DFT results

HSE06 on r2SCAN geometries run on amorphous InGaZnO4 of low density (5.53 g/cm³), O atom (bonded to 1 In, 1 Ga and 1 Zn; 3.94 Å from the defect) at interstitial H (charge -1; as a hydroxyl; nearest metals Ga at 2.3 Å, Zn at 2.6 Å, In at 2.8 Å, In at 2.8 Å and Zn at 2.9 Å) (remark: such values missed their lab check; a learned potential made the glass; it may ionize in a larger cell; metals trap two of the electrons, and in HSE06 such forms are almost never as stable as charge +1; includes a lasting rearrangement of the glass) finished: C_Q(¹⁷O) = 4.06 MHz
one-shot HSE06 on r2SCAN+rVV10 orbitals and geometries run on slab model of the orthorhombic Pbcn HfO2 (100) surface (free-standing, 6 cation layers), indices for (a, b, c) = (4.9, 5.7, 5.2) Å, substitutional NH on O sites, 1 per 30 Å² on each side (remark: not checked against measurements; sensitive to the arrangement of H) finished: change in ionization potential relative to the bare film (from the bulk VBM, averaged over both surfaces) = -1.21 eV
ωB97M-V//PBE0-D3(BJ) run on the gas-phase reaction ZnH(NEtMe) → Zn + HNEtMe (remark: not checked against measurements) finished: ΔH(298 K) of reaction = -2.6 kJ mol⁻¹, G(products) − G(reactants) at 298 K and 1 bar = -36 kJ mol⁻¹, G(products) − G(reactants) at 500 K and 1 bar = -60 kJ mol⁻¹, G(products) − G(reactants) at 700 K and 1 bar = -82 kJ mol⁻¹
harmonic transition-state theory on optB88-vdW//rev-vdW-DF2 run on reaction Mo(C6H6)2* → Mo(cyclo[CCHCHCHCHCH])(C6H6)* + H* on Mo(110) precovered with 4.6 H per nm², supercell area of 1.75 nm² (remark: the same calculation in rev-vdW-DF2 missed its lab check on clean surfaces' barriers; may be too fast, as any rise to the separated fragments isn't counted) finished: log10(k1/s⁻¹), forward step, T = 200 °C = 5.6, log10(k1/s⁻¹), forward step, T = 300 °C = 6.9, log10(k1/s⁻¹), forward step, T = 400 °C = 7.8